Hf$_3$TiN$_3$ in R3m, No. 160 by r2SCAN → V/N 12.6 Å³ per atom
Ti4Si3Pd in P4/mmm by optB88-vdW (remark: doubtful: it includes the strain energy of another functional's geometry) → ΔH$_f$ -0.53 eV atom⁻¹
Co$_4$Ga$_3$Ge in P4/mmm, No. 123 by r2SCAN → electronic density of states near the Fermi level (within about 0.2 eV) 0.389 states/eV per atom, spin polarization near the Fermi level 27.34 %, largest on-site spin moment 0.776 μB
Zr5CN4 in P-6m2, on the lattice of Nb5CN4 by LDA → electronic density of states near the Fermi level (within about 0.2 eV) 0.566 states/eV per atom
Ca$_2$MgPd$_2$ in Immm, No. 71, (001) in-plane biaxial strain of +0.8% by HSEsol → V/N 22.5 Å³ per atom
Pb$_7$Sn$_3$ in C2/m, No. 12, under biaxial strain of +2% in the (001) plane, other dimensions fixed by PET-OMAD-S (machine-learned potential) → strain energy per atom 6.390 meV/atom, average in-plane stress (tensile positive) 1.676 GPa
In$_5$P$_2$As$_2$Sb in Cm, No. 8, -0.8% uniaxial strain parallel to [100] by optPBE-vdW → V/N 29.8 Å³ per atom
LiAgAl$_2$Se$_4$ in I$\bar{4}$2m, No. 121, applied [110]–[001] shear of +1.8% by PBEsol → computed band gap 1.49 eV